At the transition-state theory on rev-vdW-DF2//r2SCAN+rVV10 level, the reaction [C4H9S]* + MoF6 → F* + [C4H9S]MoF5* at a full inhibitor layer of butanethiol (bound by BuSH → C4H9S* + ½ H2; 6.1 per nm²) on bare W(110) slab (cell footprint 1.48 nm², gas pressure set to 10 Pa) (remark: not checked against measurements; each molecule is taken to wait as the bound ion; from a constrained structure, not a true saddle; the adsorbed precursor is ionized, so this holds only at about one per cell; the product can fall back, so it assumes a further step that takes 1 s; the top may be a constrained point on the way into the layer; with estimated vibrations) shows a log10 of net reaction events per site per second at 250 °C, disregarding competing reactions of -14.0, a log10 of net reaction events per site per second at 400 °C, disregarding competing reactions of -13.1 and a log10 of net reaction events per site per second at 550 °C, disregarding competing reactions of -13.0.

According to transition-state theory on HSE06-D3(BJ)//r2SCAN+rVV10, the reaction O-H* + Ru(dmbd)(CO)3 → O-Ru(CO)3(dmbd·H)* (Ru(dmbd)(CO)3 = tricarbonyl(2,3-dimethylbutadiene)ruthenium) on hydroxylated monoclinic HfO2(-111), with 2.3 terminal OH and 2.3 bridging OH per nm² (1.31 nm² cell, gas at 10 Pa) (remark: r2SCAN+rVV10 missed its lab check on sticking probabilities; a lower path may exist; the product can fall back, so it assumes a further step that takes 1 s; with estimated vibrations) has a log10 of net reaction events per site per second at 150 °C, disregarding competing reactions of -12.7, a log10 of net reaction events per site per second at 250 °C, disregarding competing reactions of -13.1, a log10 of net reaction events per site per second at 350 °C, disregarding competing reactions of -13.6 and a log10 of net reaction events per site per second at 450 °C, disregarding competing reactions of -13.9.

According to transition-state theory on r2SCAN+rVV10, the reaction [C2H3O2]* + Ru(EtCp)(NC4H4) → EtCp* + [C2H3O2]Ru(NC4H4)* (Ru(EtCp)(NC4H4) = (ethylcyclopentadienyl)(pyrrolyl)ruthenium) at a full inhibitor layer of acetic acid (bound by AcOH → C2H3O2* + ½ H2; 5.6 per nm²) on bare TiN(100) (1.78 nm² cell, gas at 10 Pa) (remark: not checked against measurements; from a constrained structure, not a true saddle; its electronic state is in doubt; the final products' energy is unknown; with estimated vibrations) has a log10 of net reaction events per site per second at 150 °C, disregarding competing reactions of -55.1, a log10 of net reaction events per site per second at 250 °C, disregarding competing reactions of -44.8 and a log10 of net reaction events per site per second at 350 °C, disregarding competing reactions of -37.7.

According to transition-state theory on rev-vdW-DF2//r2SCAN+rVV10, the reaction O-[C3H9Si]* + MoCl5 → O-MoCl4* + [C3H9Si]Cl at a full inhibitor layer of (dimethylamino)trimethylsilane (bound by SiMe3(NMe2) + H* → SiC3H9* + C2H7N; 2.5 per nm²), less one molecule per cell, on α-cristobalite SiO2(101) with 4.9 Q³ silanols per nm² (cell footprint 1.63 nm², gas pressure set to 10 Pa) (remark: not checked against measurements; an unconfirmed saddle; with estimated vibrations) has a log10 of net reaction events per site per second at 250 °C, disregarding competing reactions of -21.5, a log10 of net reaction events per site per second at 400 °C, disregarding competing reactions of -17.2 and a log10 of net reaction events per site per second at 550 °C, disregarding competing reactions of -14.4.

At the transition-state theory on optB88-vdW//r2SCAN+rVV10 level, the reaction [C8H19O3P]* + Ru(tmm)(CO)3 → [C8H19O3P]Ru(tmm)(CO)2* + CO (Ru(tmm)(CO)3 = tricarbonyl(trimethylenemethane)ruthenium) at a full inhibitor layer of octylphosphonic acid (bound by OctPO3H2 → PC8H18O3* + ½ H2; 5.7 per nm²) on bare Ru(0001) slab (cell footprint 1.57 nm², gas pressure set to 10 Pa) (remark: not checked against measurements; a structure isn't fully relaxed; an inhibitor lifts off the surface, over an unknown barrier; from a constrained structure, not a true saddle; the final products' energy is unknown; with estimated vibrations) shows a log10 of net reaction events per site per second at 150 °C, disregarding competing reactions of -43.3, a log10 of net reaction events per site per second at 250 °C, disregarding competing reactions of -35.3 and a log10 of net reaction events per site per second at 350 °C, disregarding competing reactions of -29.8.

At the transition-state theory on optB88-vdW//r2SCAN+rVV10 level, the reaction Si(OH)(OtBu)3 → C12H27O4Si* + H* (by O-H scission; Si(OH)(OtBu)3 = tris(tert-butoxy)(hydroxy)silane) on bare Cu(111) slab (cell footprint 1.48 nm², gas pressure set to 10 Pa) (remark: r2SCAN+rVV10 missed its lab check on sticking probabilities; assumes that the H is carried off) shows a log10 of net reaction events per site per second at 150 °C, disregarding competing reactions of 2.5, a log10 of net reaction events per site per second at 250 °C, disregarding competing reactions of 1.8, a log10 of net reaction events per site per second at 350 °C, disregarding competing reactions of 1.3 and a log10 of net reaction events per site per second at 450 °C, disregarding competing reactions of 0.9.